WSiC2 (R3m) was studied in GGA-PBEsol, where its θD^el equals 540.2 K.
Within GGA-PBEsol, ordered GaP0.75As0.25 (R3m) is found to have a θD^el of 404.7 K.
Within r²SCAN+D3(BJ), TiNbCAs (P4/mmm) is found to have a θD^el of 565.4 K.
Sr2ZnN2 (I4/mmm) was studied in PET-OMAD-S (machine-learned potential), where its θD^el equals 347.6 K.
ordered Sn0.25Si0.75 (P3m1) (+1% biaxial strain in the (0001) plane) was studied in GGA-PBEsol, where its θD^el equals 389.0 K.
Ga2AlP2Sb (Cm) was studied in PET-OMat-S+D3(BJ) (machine-learned potential), where its θD^el equals 359.4 K.
BPS4 (I-4) was studied in GGA-PBEsol, where its θD^el equals 415.4 K.
orthorhombic CaCl2 (Pnnm) was studied in GGA-PBEsol, where its θD^el equals 258.2 K.
Within r²SCAN, stumpflite (PtSb) is found to have a θD^el of 202.1 K.
TaWTiRu (F-43m) was studied in r²SCAN, where its θD^el equals 320.4 K.
Within GGA-PBEsol, BaCuSF (P4/nmm) is found to have a θD^el of 300.7 K.
BeHgS2 (P-4m2) was studied in GGA-PBEsol, where its θD^el equals 286.1 K.
MgSe (Cmc21) was studied in PET-OMAD-S (machine-learned potential), where its θD^el equals 210.4 K.
ordered Cs0.75K0.25F (Pm-3m) was studied in PET-OMAD-S (machine-learned potential), where its θD^el equals 188.2 K.
RhAgCu2 (P4/mmm) was studied in r²SCAN, where its θD^el equals 292.4 K.
Within LDA, fcc Cu is found to have a θD^el of 406.6 K. Experiment gives it a Debye temperature of 343 K (calorimetric, low temperature).
Within GGA-PBEsol, TaAgCuAl (P4mm) is found to have a θD^el of 348.9 K.
Within GGA-PBEsol, HfNbC2 (P4/mmm) is found to have a θD^el of 650.4 K.
ordered Ge0.5Si0.5C (P-4m2) was studied in GGA-PBEsol, where its θD^el equals 880.1 K.
Within GGA-PBEsol, AlB2-type MoB2 is found to have a θD^el of 780.5 K. In experiments on MoB2 (phase not stated), the Debye temperature is 534 K (calorimetric, low-temperature heat capacity).
Rh3Ag (P4/mmm) was studied in r²SCAN, where its θD^el equals 388.3 K.
In2PSb (R-3m) was studied in r²SCAN, where its θD^el equals 232.3 K.
Within GGA-PBEsol, CaMg2P2 (P-3m1) is found to have a θD^el of 510.3 K.
SrPb3Se4 (Pm-3m) was studied in GGA-PBE, where its θD^el equals 202.7 K.